| Crystal | Symmetry | Case | Functional | Result |
|---|---|---|---|---|
| ZnCdSSe | Pmm2 | biaxial ε∥ = +2.4%, (001) plane | r2SCAN meta-GGA | distance from Se to its farthest first-shell neighbor 2.637 Å; out-of-plane strain normal to (001) -3.131 % |
| Cu3K2CsAs2 | R-3m | - | PET-OMat-S (machine-learned potential) | average volume per atom 26.7 Å^3/atom |
| Hf3InN | Pm-3m | on the lattice of Ti3InN | DFT (PBEsol) | minimum optical phonon frequency ω_min at the Γ point (imaginary modes negative) 115.2 cm-1 |
| MoAs2 | C2/m | +3% [001] uniaxial strain | r2SCAN meta-GGA | density of states within about 0.2 eV of the Fermi energy 0.270 states/eV per atom; strain-induced change in total energy 9.934 meV atom⁻¹; uniaxial stress σ (positive in tension) 6.503 GPa |